{"formula": "the reaction RuO(OH)* → RuO2* + H* on Ru(0001)", "xc": "harmonic transition-state theory on optB88-vdW//rev-vdW-DF2", "remark": "the same calculation in rev-vdW-DF2 missed its lab check on barriers", "200 °C forward rate constant, log10(k/s⁻¹)": 4.0, "300 °C forward rate constant, log10(k/s⁻¹)": 5.6, "400 °C forward rate constant, log10(k/s⁻¹)": 6.7, "log10 of the backward rate constant in site⁻¹ s⁻¹ at 300 °C and unit coverages": 5.1}
{"formula": "splitting of surface-bound SiHBr2 into surface-bound SiBr2 and one hydrogen adatom on the silicon/titanium-terminated (131) face of C54 TiSi2 (a-axis shortest, c-axis longest)", "xc": "harmonic transition-state theory on optB88-vdW//rev-vdW-DF2", "remark": "the same calculation in rev-vdW-DF2 missed its lab check on barriers; a reactant or product has no intact minimum", "200 °C forward rate constant, log10(k/s⁻¹)": 4.9, "300 °C forward rate constant, log10(k/s⁻¹)": 6.3, "400 °C forward rate constant, log10(k/s⁻¹)": 7.3}
{"formula": "ALD surface step BH3* + Cl* → BH2* + HCl* on Mo(110) with 8.9 nm⁻² of preadsorbed Cl", "case": "periodic surface cell of 1.12 square nanometres", "xc": "harmonic transition-state theory on optB88-vdW//rev-vdW-DF2", "remark": "the same calculation in rev-vdW-DF2 missed its lab check on clean surfaces' barriers; the layer rearranges into a higher form than its reference, and a lower one may exist", "log₁₀(k1/s⁻¹), forward step, per site with θ = 1 for each adsorbed reactant, T = 200 °C": 2.5, "log₁₀(k1/s⁻¹), forward step, per site with θ = 1 for each adsorbed reactant, T = 300 °C": 4.5, "log₁₀(k1/s⁻¹), forward step, per site with θ = 1 for each adsorbed reactant, T = 400 °C": 5.9, "log10 of the backward rate constant in site⁻¹ s⁻¹ at 300 °C and unit coverages": 4.6}
{"formula": "the reaction SiH3I* → SiH3* + I* on Si-terminated NiSi2(111)", "xc": "harmonic transition-state theory on rev-vdW-DF2", "remark": "this method missed its lab check on barriers", "200 °C forward rate constant, log10(k/s⁻¹)": 8.7, "300 °C forward rate constant, log10(k/s⁻¹)": 9.3, "400 °C forward rate constant, log10(k/s⁻¹)": 9.6, "log10 of the backward rate constant in site⁻¹ s⁻¹ at 300 °C and unit coverages": 0.5, "reactive sticking coefficient at 300 °C (log10)": -3.3}
{"formula": "reaction SiF* → F* + Si* on Si-terminated MnP-type RhSi(011) (axes b < a < c)", "xc": "harmonic transition-state theory on rev-vdW-DF2", "remark": "this method missed its lab check on barriers", "200 °C forward rate constant, log10(k/s⁻¹)": 6.1, "300 °C forward rate constant, log10(k/s⁻¹)": 7.3, "400 °C forward rate constant, log10(k/s⁻¹)": 8.1, "log10 of the backward rate constant in site⁻¹ s⁻¹ at 300 °C and unit coverages": 4.5}
{"formula": "reaction Al(iPr-amd)Cl* → AlCl* + iPr-amd* on Al/Ni-terminated NiAl(110)", "case": "iPr-amd: N,N'-diisopropylacetamidinate", "xc": "harmonic transition-state theory on r2SCAN+rVV10//rev-vdW-DF2", "remark": "the same calculation in rev-vdW-DF2 missed its lab check on barriers; the saddle has no imaginary mode on a rigid slab; DFT didn't follow the whole path", "200 °C forward rate constant, log10(k/s⁻¹)": 1.1, "300 °C forward rate constant, log10(k/s⁻¹)": 2.8, "400 °C forward rate constant, log10(k/s⁻¹)": 4.0, "log10 of the backward rate constant in site⁻¹ s⁻¹ at 300 °C and unit coverages": 8.3}
{"formula": "elementary step N2* → 2N* on the Ni(111) surface", "xc": "harmonic transition-state theory on r2SCAN+rVV10//rev-vdW-DF2", "remark": "the same calculation in rev-vdW-DF2 missed its lab check on barriers", "200 °C forward rate constant, log10(k/s⁻¹)": -10.0, "300 °C forward rate constant, log10(k/s⁻¹)": -6.3, "400 °C forward rate constant, log10(k/s⁻¹)": -3.6, "log10 of the backward rate constant in site⁻¹ s⁻¹ at 300 °C and unit coverages": -3.7, "reactive sticking coefficient at 300 °C (log10)": -16.7}
{"formula": "surface step CH3CH(CH3)CH(CH3)CH3(ads) → CH3CH(CH3)C(CH3)CH3(ads) + H(ads) on CsCl-structured RuSi(110) with mixed Ru/Si termination", "xc": "harmonic transition-state theory on r2SCAN+rVV10//rev-vdW-DF2", "remark": "the same calculation in rev-vdW-DF2 missed its lab check on barriers; the barrier may be too low, as DFT didn't follow the whole path", "200 °C forward rate constant, log10(k/s⁻¹)": -2.0, "300 °C forward rate constant, log10(k/s⁻¹)": 0.5, "400 °C forward rate constant, log10(k/s⁻¹)": 2.2, "log10 of the backward rate constant in site⁻¹ s⁻¹ at 300 °C and unit coverages": 6.5, "reactive sticking coefficient at 300 °C (log10)": -9.9}
{"formula": "detachment of the CCHCHCHCH ring from W(cyclo[CCHCHCHCH])* on W(110), with both the ring and W remaining adsorbed", "xc": "harmonic transition-state theory on RPBE//rev-vdW-DF2", "remark": "no saddle, and the path may rise further", "200 °C forward rate constant, log10(k/s⁻¹)": 7.5, "300 °C forward rate constant, log10(k/s⁻¹)": 8.3, "400 °C forward rate constant, log10(k/s⁻¹)": 8.9, "log10 of the backward rate constant in site⁻¹ s⁻¹ at 300 °C and unit coverages": 8.5}
{"formula": "hydrogen transfer from adsorbed CH3CH2CHC to the Si-terminated TiSi(210) surface (b < c < a setting) to form adsorbed CH3CHCHC", "xc": "harmonic transition-state theory on RPBE//rev-vdW-DF2", "200 °C forward rate constant, log10(k/s⁻¹)": 8.8, "300 °C forward rate constant, log10(k/s⁻¹)": 9.5, "400 °C forward rate constant, log10(k/s⁻¹)": 9.9, "log10 of the backward rate constant in site⁻¹ s⁻¹ at 300 °C and unit coverages": 9.6}
{"formula": "dissociation of adsorbed MoOCl2 into adsorbed MoOCl and Cl on Mo/Si-terminated tetragonal MoSi2(110)", "xc": "harmonic transition-state theory on r2SCAN+rVV10//rev-vdW-DF2", "remark": "the same calculation in rev-vdW-DF2 missed its lab check on barriers; the saddle has no imaginary mode on a rigid slab", "200 °C forward rate constant, log10(k/s⁻¹)": 10.9, "300 °C forward rate constant, log10(k/s⁻¹)": 11.3, "400 °C forward rate constant, log10(k/s⁻¹)": 11.6, "log10 of the backward rate constant in site⁻¹ s⁻¹ at 300 °C and unit coverages": 10.8}
{"formula": "decomposition of the NH adsorbate to H and N adatoms on silicon-terminated Mo5Si3(110)", "xc": "harmonic transition-state theory on RPBE//rev-vdW-DF2", "200 °C forward rate constant, log10(k/s⁻¹)": -1.7, "300 °C forward rate constant, log10(k/s⁻¹)": 0.9, "400 °C forward rate constant, log10(k/s⁻¹)": 2.8, "log10 of the backward rate constant in site⁻¹ s⁻¹ at 300 °C and unit coverages": 1.9}
{"formula": "surface dissociation step AlH(CH2CHCH2)* + * → Al(CH2CHCH2)* + H* on Al/Co-terminated CoAl(110)", "xc": "harmonic transition-state theory on r2SCAN+rVV10//rev-vdW-DF2", "remark": "the same calculation in rev-vdW-DF2 missed its lab check on barriers; the slab's lower magnetic state isn't used", "200 °C forward rate constant, log10(k/s⁻¹)": 12.8, "300 °C forward rate constant, log10(k/s⁻¹)": 12.9, "400 °C forward rate constant, log10(k/s⁻¹)": 12.9, "log10 of the backward rate constant in site⁻¹ s⁻¹ at 300 °C and unit coverages": 8.4}
{"formula": "reaction Sc(Cp)* → Sc* + (Cp)* on Sc/Si-terminated ScSi(010) (axes c < a < b)", "xc": "harmonic transition-state theory on optB88-vdW//rev-vdW-DF2", "remark": "the same calculation in rev-vdW-DF2 missed its lab check on barriers; the program warned about an electronic state; DFT didn't follow the whole path", "200 °C forward rate constant, log10(k/s⁻¹)": 0.5, "300 °C forward rate constant, log10(k/s⁻¹)": 2.6, "400 °C forward rate constant, log10(k/s⁻¹)": 4.2, "log10 of the backward rate constant in site⁻¹ s⁻¹ at 300 °C and unit coverages": 9.2}
{"formula": "dissociation of adsorbed CH3CCH into adsorbed CH2CCH and an adsorbed H atom on Si-terminated IrSi(011) (axes b < a < c)", "xc": "harmonic transition-state theory on rev-vdW-DF2", "remark": "this method missed its lab check on barriers", "200 °C forward rate constant, log10(k/s⁻¹)": 3.7, "300 °C forward rate constant, log10(k/s⁻¹)": 5.3, "400 °C forward rate constant, log10(k/s⁻¹)": 6.4, "log10 of the backward rate constant in site⁻¹ s⁻¹ at 300 °C and unit coverages": 8.6, "reactive sticking coefficient at 300 °C (log10)": 0.0}
{"formula": "CH3C(CH)CH3(ads) → CH3C(C)CH3(ads) + H(ads) on Al-terminated γ-TiAl(110)", "xc": "harmonic transition-state theory on r2SCAN+rVV10//rev-vdW-DF2", "remark": "the same calculation in rev-vdW-DF2 missed its lab check on barriers; the slab's lower magnetic state isn't used", "200 °C forward rate constant, log10(k/s⁻¹)": 10.6, "300 °C forward rate constant, log10(k/s⁻¹)": 11.1, "400 °C forward rate constant, log10(k/s⁻¹)": 11.5, "log10 of the backward rate constant in site⁻¹ s⁻¹ at 300 °C and unit coverages": 5.3}
{"formula": "CH3CH2CH2* → CH3CHCH2* + H* on the Al-terminated Al3Ti(110) surface", "xc": "harmonic transition-state theory on rev-vdW-DF2", "remark": "this method missed its lab check on barriers", "200 °C forward rate constant, log10(k/s⁻¹)": 2.8, "300 °C forward rate constant, log10(k/s⁻¹)": 4.5, "400 °C forward rate constant, log10(k/s⁻¹)": 5.8, "log10 of the backward rate constant in site⁻¹ s⁻¹ at 300 °C and unit coverages": 8.8}
{"formula": "SiFI* → SiF* + I* on the Si-terminated NbSi2(10-12) surface", "xc": "harmonic transition-state theory on r2SCAN+rVV10//rev-vdW-DF2", "remark": "the same calculation in rev-vdW-DF2 missed its lab check on barriers", "200 °C forward rate constant, log10(k/s⁻¹)": 11.7, "300 °C forward rate constant, log10(k/s⁻¹)": 11.8, "400 °C forward rate constant, log10(k/s⁻¹)": 11.9, "log10 of the backward rate constant in site⁻¹ s⁻¹ at 300 °C and unit coverages": 3.0}
{"formula": "reaction CH3C(CH2)NC(CH3)NC(CH2)CH2* + O* → CH3C(CH)NC(CH3)NC(CH2)CH2* + OH* on the Cu(111) surface", "xc": "harmonic transition-state theory on rev-vdW-DF2", "remark": "this method missed its lab check on barriers", "log₁₀(k1/s⁻¹), forward step, per site with θ = 1 for each adsorbed reactant, T = 200 °C": 6.2, "log₁₀(k1/s⁻¹), forward step, per site with θ = 1 for each adsorbed reactant, T = 300 °C": 7.4, "log₁₀(k1/s⁻¹), forward step, per site with θ = 1 for each adsorbed reactant, T = 400 °C": 8.2, "log10 of the backward rate constant in site⁻¹ s⁻¹ at 300 °C and unit coverages": 5.9}
{"formula": "the reaction C2H4* → 2 CH2* on N/Ti-terminated TiN(100)", "xc": "harmonic transition-state theory on optB88-vdW//rev-vdW-DF2", "remark": "the same calculation in rev-vdW-DF2 missed its lab check on barriers", "200 °C forward rate constant, log10(k/s⁻¹)": -14.1, "300 °C forward rate constant, log10(k/s⁻¹)": -9.5, "400 °C forward rate constant, log10(k/s⁻¹)": -6.3, "log10 of the backward rate constant in site⁻¹ s⁻¹ at 300 °C and unit coverages": 8.5, "reactive sticking coefficient at 300 °C (log10)": -20.9}
{"formula": "CH2OH* → HCHO* + H* on the Al-terminated RuAl(100) surface", "xc": "harmonic transition-state theory on optB88-vdW//rev-vdW-DF2", "remark": "the same calculation in rev-vdW-DF2 missed its lab check on barriers", "200 °C forward rate constant, log10(k/s⁻¹)": 8.0, "300 °C forward rate constant, log10(k/s⁻¹)": 8.8, "400 °C forward rate constant, log10(k/s⁻¹)": 9.3, "log10 of the backward rate constant in site⁻¹ s⁻¹ at 300 °C and unit coverages": 3.8}
{"formula": "the reaction SiH4* → SiH3* + H* on Co/Si-terminated CoSi(100) precovered with 20.5 Co per nm²", "case": "1.17 nm² cell", "xc": "harmonic transition-state theory on r2SCAN+rVV10//rev-vdW-DF2", "remark": "the same calculation in rev-vdW-DF2 missed its lab check on clean surfaces' barriers; the energy of spin polarization is rev-vdW-DF2's; it may split as it lands; the barrier may be too low, as DFT didn't follow the whole path; the slab's lower magnetic state isn't used", "200 °C forward rate constant, log10(k/s⁻¹)": 12.4, "300 °C forward rate constant, log10(k/s⁻¹)": 12.4, "400 °C forward rate constant, log10(k/s⁻¹)": 12.5}
{"formula": "C–H activation step C5H6(a) → C5H5(a) + H(a) on rhodium (211)", "xc": "harmonic transition-state theory on rev-vdW-DF2", "remark": "this method missed its lab check on barriers", "200 °C forward rate constant, log10(k/s⁻¹)": 8.3, "300 °C forward rate constant, log10(k/s⁻¹)": 9.1, "400 °C forward rate constant, log10(k/s⁻¹)": 9.7, "log10 of the backward rate constant in site⁻¹ s⁻¹ at 300 °C and unit coverages": 5.2, "reactive sticking coefficient at 300 °C (log10)": 0.0}
{"formula": "HN(CH3)2* → CH3NHCH2* + H* on the Si-terminated CoSi2(111) surface", "xc": "harmonic transition-state theory on r2SCAN+rVV10//rev-vdW-DF2", "remark": "the same calculation in rev-vdW-DF2 missed its lab check on barriers", "200 °C forward rate constant, log10(k/s⁻¹)": 1.3, "300 °C forward rate constant, log10(k/s⁻¹)": 3.2, "400 °C forward rate constant, log10(k/s⁻¹)": 4.5, "log10 of the backward rate constant in site⁻¹ s⁻¹ at 300 °C and unit coverages": 4.8, "reactive sticking coefficient at 300 °C (log10)": -2.0}